Simulation summary

compound & symmetry & theory & result \\
\hline
tetragonal Sc2VAsO8 & I-4m2, no. 119 & HSE06 & D_calc 4.077 g/cm³; mean NN distance 1.766 Å; lattice constant a 6.765 Å; c-axis length 6.119 Å; mean interatomic distance between scandium and its 8 nearest neighbouring atoms 2.241 Å \\
monoclinic Ga6Al4As3NP6 & C2, no. 5 & r2SCAN & D_calc 3.985 g/cm³; mean NN distance 2.277 Å; lattice constant a 5.428 Å; b-axis length 26.90 Å; c-axis length 5.426 Å; conventional-cell β 90.09 degrees \\
monoclinic Pb4Bi2IBr & P2/m, no. 10 & r2SCAN & D_calc 8.286 g/cm³; mean NN distance 3.248 Å; mean interatomic distance between iodine and its 6 nearest neighbouring atoms 3.459 Å; mean interatomic distance between bromine and its 6 nearest neighbouring atoms 3.422 Å \\
tetragonal Ti6Fe4AlIn & I4/mmm, no. 139 & r2SCAN & D_calc 6.252 g/cm³; mean NN distance 2.594 Å; lattice constant a 4.098 Å; c-axis length 20.63 Å; mean interatomic distance between aluminum and its 12 nearest neighbouring atoms 2.957 Å; mean interatomic distance between indium and its 12 nearest neighbouring atoms 2.957 Å \\
rhombohedral CuNi2Au3Ag3In6 & R3, no. 146 & r2SCAN & D_calc 10.27 g/cm³; mean NN distance 2.685 Å; lattice constant a 7.766 Å; c-axis length 16.58 Å; mean interatomic distance between nickel and its 11 nearest neighbouring atoms 2.817 Å; mean interatomic distance between copper and its 11 nearest neighbouring atoms 2.838 Å \\
cubic Li4V4Os4Sn3Pb & P-43m, no. 215 & HSE06 & D_calc 10.94 g/cm³; mean NN distance 2.662 Å; lattice constant a 6.182 Å; mean interatomic distance between tin and its 8 nearest neighbouring atoms 2.668 Å; mean interatomic distance between lead and its 8 nearest neighbouring atoms 2.703 Å \\
Rb8Na4Bi3As & Imm2 & PBEsol & D_calc 3.779 g/cm³; mean NN distance 3.484 Å; lattice constant a 5.698 Å; b-axis length 23.16 Å; c-axis length 9.841 Å; mean interatomic distance between bismuth and its 3 nearest neighbouring atoms 3.312 Å \\
triclinic LaIn2ScO6 & P1, no. 1 & HSE06 & D_calc 6.054 g/cm³; mean NN distance 2.138 Å; lattice constant a 6.467 Å; b-axis length 6.567 Å; c-axis length 6.587 Å; mean interatomic distance between indium and its 6 nearest neighbouring atoms 2.226 Å \\
triclinic CsPbSe3 & P-1, no. 2 & r2SCAN & D_calc 4.952 g/cm³; mean NN distance 2.775 Å; lattice constant a 7.327 Å; b-axis length 7.745 Å; c-axis length 8.329 Å; mean interatomic distance between lead and its 5 nearest neighbouring atoms 3.041 Å \\
monoclinic Y2TaNbSe8 & C2, no. 5 & r2SCAN & D_calc 6.013 g/cm³; mean NN distance 2.571 Å; lattice constant a 8.180 Å; b-axis length 14.17 Å; c-axis length 6.425 Å; conventional-cell β 126.5 degrees \\
monoclinic Lu3ScH4O4Se4 & Cm, no. 8 & HSE06 & D_calc 6.325 g/cm³; mean NN distance 1.736 Å; lattice constant a 11.15 Å; b-axis length 7.781 Å; c-axis length 6.501 Å; conventional-cell β 117.3 degrees \\
tetragonal Rb3Tl2AgO2S & P-4m2, no. 115 & r2SCAN & D_calc 5.113 g/cm³; mean NN distance 2.571 Å; lattice constant a 5.353 Å; c-axis length 9.488 Å; mean interatomic distance between rubidium and its 2 nearest neighbouring atoms 2.716 Å; mean interatomic distance between thallium and its 2 nearest neighbouring atoms 2.709 Å \\
Ti4CdCu & Cmmm & r2SCAN & D_calc 6.080 g/cm³; mean NN distance 2.839 Å; mean interatomic distance between copper and its 12 nearest neighbouring atoms 2.887 Å; mean interatomic distance between cadmium and its 12 nearest neighbouring atoms 2.887 Å \\
MoPb3O8 & Immm & r2SCAN & D_calc 8.255 g/cm³; mean NN distance 2.034 Å; lattice constant a 6.817 Å; b-axis length 7.018 Å; c-axis length 7.111 Å; mean interatomic distance between lead and its 6 nearest neighbouring atoms 2.259 Å \\
Cs2AgPbBr5Cl & I4mm & PBEsol & D_calc 5.019 g/cm³; mean NN distance 2.918 Å; lattice constant a 7.866 Å; c-axis length 10.86 Å; mean interatomic distance between chlorine and its 2 nearest neighbouring atoms 2.655 Å; mean interatomic distance between bromine and its 2 nearest neighbouring atoms 2.781 Å \\
orthorhombic Au4CdSb3 & Cmmm, no. 65 & r2SCAN & D_calc 11.49 g/cm³; mean NN distance 2.834 Å; mean interatomic distance between cadmium and its 6 nearest neighbouring atoms 2.841 Å \\